Simulation summary

U2W (I4/mmm, tetragonal), (100) slab, slab thickness = 5.1 Å by r²SCAN → mean nearest-neighbour distance 2.719 Å, slab thickness between the outermost nuclei 3.161 Å, shortest interatomic contact 2.681 Å
Mg3Zn3Ga2 (Cmcm, orthorhombic), (110) slab, slab thickness = 7.7 Å by r²SCAN → mean nearest-neighbour distance 2.618 Å, slab thickness between the outermost nuclei 6.071 Å, shortest interatomic contact 2.481 Å
Lu2O3 (R-3c, rhombohedral), (0001) slab, slab thickness = 9.8 Å by HSE06 → mean nearest-neighbour distance 2.122 Å, slab thickness between the outermost nuclei 8.549 Å, shortest interatomic contact 2.018 Å
Y3Cu2Zn4, thin (001)-oriented layer, film thickness ~8 Å, plane indexed on the ordered lattice, Lu replacing the outermost Y atoms by PBEsol → mean nearest-neighbour distance 2.621 Å, vertical distance between the top and bottom atoms 5.534 Å, nearest-neighbor distance between a substituted site and the rest of the film 2.905 Å